Computed values

| formula | symmetry | system | theory | remark | result |
|---|---|---|---|---|---|
| amorphous In-Ga-Zn oxide (In:Ga:Zn = 10:1:1) | - | In atom (bonded to 5 O at 2.09 to 2.22 Å), defect-free, quenched sample 1 | r2SCAN meta-GGA | such values missed their lab check, which had only other elements; a learned potential made the glass; the sign means little, as η is near 1 | quadrupole coupling C_Q of ¹¹⁵In 253 MHz; field-gradient asymmetry η 0.93 |
| single F-for-Si substitution 3.1 Å beneath the terminating Ni layer of δ-Ni2Si(100) | - | lattice constants ordered b < a < c | BEEF-vdW on rescaled rev-vdW-DF2 geometries | the same calculation in rev-vdW-DF2 missed its lab check on pure metals; the clean slab may be magnetic | substitution energy (F taken from gaseous HF minus ½ H2, Si returned to solid Si) 3.93 eV |
| gas-phase dissociative electron attachment e⁻ + HfCp(NMe2)2 → HfCp(NMe2) + NMe2⁻ | - | - | r²SCAN-D4//ωB97X-D3(BJ) | not checked against measurements | thermochemical threshold energy at 0 K 3.51 eV |
| GaF3(01-12) (5-fold-coordinated site) | - | reaction Ga(acac)2* + F* + Hacac(g) → Ga(acac)3* + HF(g) at a top Ga atom (originally bonded to 5 F), 2.01 nm^2 surface supercell | r²SCAN+rVV10 | not checked against measurements; a state may be metastable | reaction energy of the ligand's uptake 1.12 eV |
| α-quartz SiO2 | P3221 | defect pair of P incorporated on the Si sublattice and P incorporated on the Si sublattice (P_Si–P_Si), charge +1, spin 1/2, about C1 symmetry, nucleus: O with 1 P at 1.57 Å and 1 Si at 1.65 Å, 1.57 Å from the atom with the most spin | r²SCAN on HSE06 geometries | this charge is never the stable one | quadrupole coupling eQVzz/h of ¹⁷O -7.46 MHz; net spin on the atom (in its Voronoi cell) 0.039 electrons |
| hydroxylated monoclinic ZrO2 (-111) surface with a bridging OH density of 4.5 nm⁻² | - | full inhibitor layer of pyridine (bound by pyridine → pyridine*), 3.8 molecules per nm² in a 1.33 nm² surface cell | r²SCAN+rVV10 | this layer may not form | diameter of the widest opening once the most weakly held molecule is removed 3.4 Å; fraction of the surface covered by the molecules' van der Waals spheres 0.78; diameter of the widest opening 2.4 Å; mean height of the molecules' top atoms above the surface 4.9 Å |
| gas-phase electron-impact dissociative ionization e + SbH2Br → SbH2⁺ + Br + 2e | - | - | r²SCAN-D4//ωB97X-D3(BJ) | not checked against measurements | thermochemical threshold energy at 0 K 11.58 eV |
| wurtzite Ga0.75Sc0.25N alloyed with Gd at 8.33% of the cation sites | - | fully relaxed Ga32Sc12Gd4N48 supercell, one special quasi-random structure | r²SCAN+rVV10 | - | mean Bader charge of Ga 1.63 e; mean Bader charge of Gd 1.88 e; mean Bader charge of Sc 1.89 e; mean Bader charge of N -1.72 e |
| the second transition state in the aqueous cleavage of the Ge-O bond of Ge(OH)3-OSiH3 (a cluster model of SiGe's oxide) by acid hydrolysis with H3O⁺ | - | 3 further explicit waters, etchant at 1 mol/L, associative path; at this point: H transfer | B3LYP-D4/C-PCM | - | Ge-O distance (bond to the leaving group) 1.921 Å; magnitude of the imaginary frequency 390 cm-1 |
| O interstitial in an W(110)/amorphous Al2O3/W(110) stack | - | interface 1, 3.5 Å on the electrode side, density per area 8.8×10¹³ cm⁻² | LAK | one site in one model; unstable Bader basins | Bader charge of the O atom -1.37 e |
| an adlayer of C6H6 on Si-terminated C54-TiSi2(111) | - | 1.36 nm² cell | optB88-vdW//rev-vdW-DF2 | not checked against measurements; the surface itself rearranges; a forced packing, past saturation | mean adsorption energy per adsorbate (negative if bound) (4.4 per nm²) 1.07 eV |
| gas-phase dissociative ionization e⁻ + SiH3Et → SiH2Et⁺ + H + 2 e⁻ | - | - | ωB97M-V//ωB97X-D3(BJ) | not checked against measurements | thermochemical threshold energy at 0 K 10.89 eV |